Computed values

compound, symmetry, theory, result
Cl4 Fe1 Na1, #19, r2SCAN+U+rVV10, bulk modulus 16 GPa
SrAu4Zn, C2/m, r²SCAN, quadrupole coupling size (Zn) 7.19 MHz; highest NQR line (Zn) 1.98 MHz
Gd1 Li1 O1 S1, #129, r²SCAN, mean Bader basin volume (Li) 3.3 Å³; mean Bader basin volume (Gd) 15.7 Å³; mean Bader basin volume (O) 12.3 Å³; mean Bader basin volume (S) 32.8 Å³
Ag1 K1 Se2 Te1 Zr1, #11, r2SCAN+rVV10, states at Fermi level with spin-orbit coupling 0.03 per eV per atom
Al1 Fe6 Ti1, #123, r²SCAN, width of hyperbolic range 0.00 eV; mean interband ε2 from 800 to 2500 nm 47
Cu1 Se2 Zn1, #160, r²SCAN, resistivity times mean free path along worst axis 24.9 ×10⁻¹⁶ Ω m²
La1 Sn2 Sr1, #26, r²SCAN, net magnetic moment 0.13 μB per atom
Au1 Pb1 Sm1, #194, r²SCAN, formation energy -0.67 eV per atom
Al3 Co1 Sc6, #11, r²SCAN, formation energy -0.35 eV per atom
Br2 Np1 Se2, #12, HSE06, calculated band gap 1.53 eV
Ba3 Ce1 O9 Ru2, #194, r2SCAN shifted to the HSE06 gap, refractive index at 589 nm (across c) 2.11; refractive index at 589 nm (along c) 2.78
Ag6 S2 Te1, #12, r2SCAN+rVV10, states at the Fermi level 0.014 per eV per atom